Computed values

Q: What does DFT-r2SCAN give for Y₂LiSb₄ (P-4m2, No. 115)?
A: The formation energy per atom is -0.82 eV per atom.

Q: What does DFT-PBEsol give for SrGe₄O₉ (C2, No. 5)?
A: The formation energy per atom is -1.97 eV per atom.

Task: estimate the DFT-HSE06 result for In4BNP4 (Cm).
Answer: formation energy per atom -0.08 eV per atom

Task: estimate the WC result for AgAuSn (R-3m, No. 166) (remark: doubtful: it includes the strain energy of another functional's geometry).
Answer: formation energy per atom -0.07 eV per atom

Task: estimate the DFT-PBEsol result for TaMoVCrC₂ (P4mm, No. 99).
Answer: formation energy per atom -0.32 eV per atom

Task: estimate the PET-OMat-S (machine-learned potential) result for CrMn₂Ga (Fm-3m, No. 225).
Answer: formation energy per atom -0.08 eV per atom

Task: estimate the DFT-r2SCAN result for Mn4Co3Ni (P4/mmm).
Answer: formation energy per atom -0.20 eV per atom

Task: estimate the r2SCAN+D3(BJ) result for ZrSnPt₃Se₁₀ (P3m1, No. 156).
Answer: formation energy per atom -0.67 eV per atom

Q: What does DFT-PBEsol give for CaTaO₃ (Imma, No. 74)?
A: The formation energy per atom is -2.90 eV per atom.

Task: estimate the rVV10 result for PtTeI₂ (P2₁/m, No. 11).
Answer: formation energy per atom -0.47 eV per atom

Task: estimate the DFT-PBEsol result for K₄CdP₂ (R-3m, No. 166).
Answer: formation energy per atom -0.33 eV per atom

In experiments on ScAl2 (Fd-3m), the formation enthalpy is -141.6 kJ/mol (reaction calorimetry).
Q: What does r2SCAN-L give for ScAl₂ (P6/mmm, No. 191)?
A: The formation energy per atom is -0.50 eV per atom.

Task: estimate the optB86b-vdW result for WRu₂Ga (P4/mmm, No. 123).
Answer: formation energy per atom -0.18 eV per atom

Q: What does RPA@r2SCAN give for Ta₂CSb (P6₃/mmc, No. 194)?
A: The formation energy per atom is -0.42 eV per atom.

Task: estimate the SevenNet-l3i5 (machine-learned potential) result for CaPt3B2 (P6/mmm).
Answer: formation energy per atom -0.51 eV per atom

Q: What does DFT-r2SCAN give for CaZnAgIn (F-43m, No. 216)?
A: The formation energy per atom is -0.29 eV per atom.

Q: What does BEEF-vdW give for Zr₂TiTe₆ (P-3m1, No. 164)?
A: The formation energy per atom is -0.80 eV per atom.

Task: estimate the DFT (LDA) result for W₁₀AgAu (C2/m, No. 12) (remark: doubtful: it includes the strain energy of another functional's geometry).
Answer: formation energy per atom 0.33 eV per atom

Q: What does optPBE-vdW give for B₅P₂AsBi₂ (C2, No. 5)?
A: The formation energy per atom is 0.23 eV per atom.

Q: What does DFT-HSE06 give for MgCd₂Te₃ (Pm, No. 6)?
A: The formation energy per atom is -0.75 eV per atom.

Task: estimate the DFT-r2SCAN result for SrCa₂NAs (P4/mmm, No. 123).
Answer: formation energy per atom -1.20 eV per atom

Q: What does rev-vdW-DF2 give for YFCl₂ (C2/c, No. 15)?
A: The formation energy per atom is -3.09 eV per atom.

Task: estimate the DFT (LDA) result for AlBrI₂ (P-1, No. 2).
Answer: formation energy per atom -1.17 eV per atom

Task: estimate the r2SCAN+SOC result for SrZn2MgGa (I4mm) (remark: doubtful: it includes the strain energy of another functional's geometry).
Answer: formation energy per atom -0.22 eV per atom

Q: What does DFT-PBEsol give for AgTi₄ (I4/mmm, No. 139)?
A: The formation energy per atom is -0.02 eV per atom.

Q: What does SevenNet-0 (machine-learned potential) give for V₈Ni₃Pd (C2/m, No. 12)?
A: The formation energy per atom is -0.12 eV per atom.

Q: What does DFT-r2SCAN give for CuInGeO₄ (I-4, No. 82)?
A: The formation energy per atom is -1.35 eV per atom.

Task: estimate the OFR2 result for MgCuPtAl (F-43m).
Answer: formation energy per atom -0.60 eV per atom

Task: estimate the DFT-r2SCAN result for NaAuO2 (C2/m).
Answer: formation energy per atom -0.93 eV per atom

Q: What does DFT-PBEsol give for CsSr₂Nb₃O₁₀ (P4/mmm, No. 123)?
A: The formation energy per atom is -2.88 eV per atom.

Q: What does DFT-r2SCAN give for CsAgOsO₄ (I-4, No. 82)?
A: The formation energy per atom is -1.01 eV per atom.

Task: estimate the DFT-PBEsol result for Fr₂MoAgCl₆ (Fm-3m, No. 225).
Answer: formation energy per atom -1.28 eV per atom